Simulation summary

Compound; Space group; System; Theory; Remark; Result
Sn3Hf5; #193; B_i (q = 0) defect, hafnium-rich, 32 atoms/cell; BEEF-vdW; -; formation energy -2.19 eV
ordered BaS0.25Se0.75; #166; v_Se (q = 0) defect (site 2 of 2), supercell size: 32 atoms; PBEsol; doubtful: the moment doesn't fit the electron count, so bands are partly filled on this k-mesh; "net spin moment of the cell 1.332 μB; largest spin moment on one atom 0.033 μB"
InIrNb (10-10) surface; #189; film thickness 20.0 Å; r²SCAN; -; work function 4.42 eV
AuPdLaCa; -; (110)-oriented film, approximately 10 Å thick, with Cu on the outermost Au sites; HSE06; -; work function 2.60 eV
Ir2NiSi2; #12; -; SevenNet-l3i5 (machine-learned potential); -; volume 13.9 Å³/atom
Ni4Pt5Co (110) surface; #123; film thickness 3.8 Å; r²SCAN; -; work function 5.27 eV
wurtzite ZnS; P63mc; Cr substituting for Zn, 1 in 18; SevenNet-0 (machine-learned potential); -; substitution energy 1.07 eV
CoNd2BaO5 (100) surface; #71; film thickness 3.7 Å; PET-OMat-S (machine-learned potential); -; surface energy 0.85 J/m2